| formula | symmetry | system | theory | remark | result |
|---|---|---|---|---|---|
| BaCd3O4 | Pm-3m, No. 221 | - | DFT-PBE | - | G_Hill 36.54 GPa; VRH Young's modulus 97.31 GPa; VRH Poisson's ratio 0.331; longitudinal sound speed in the polycrystalline material 4.565 km/s; aggregate shear-wave velocity VS 2.292 km/s; θD from the mean sound velocity 303.3 K |
| GeSiCSn | P3m1 | (11-20) surface, 7.5 Å film | DFT-PBEsol | doubtful: the gap is so narrow that the bands may be crossed or inverted | theoretical bandgap energy 0.1 eV |
| GeBiTe2 | R-3m | (11-20) surface, 4.1 Å film | DFT-PBEsol | - | ⟨dNN⟩ 2.785 Å; distance between the top and bottom atomic planes of the slab 2.238 Å; shortest interatomic distance 2.714 Å |
| SnPb3O4 | I4mm | sheet, 1 layer | rVV10 | - | cleavage energy 0.5 J/m² |
| ThCr2Si2-type ScCo2Si2 | - | - | DFT-PBEsol | - | a-axis lattice constant 3.735 Å; lattice parameter c 9.552 Å; crystallographic density Dx 5.457 g cm⁻³; ⟨dNN⟩ 2.358 Å; shortest interatomic distance 2.224 Å |
| GaAl2P3 | Imm2 | (100) surface, 5.8 Å film | BLYP+D3(BJ) | - | electron affinity 4.6 eV |
| Si2GeO6 | C222, No. 21 | - | MACE-MPA-0+D3(BJ) (machine-learned potential) | - | V/N 15 Å³/atom |
| CoCu (11-20) | P-6m2, No. 187 | 8.7 Å film | MACE-MPA-0 (machine-learned potential) | - | E_surf 1.8 J/m² |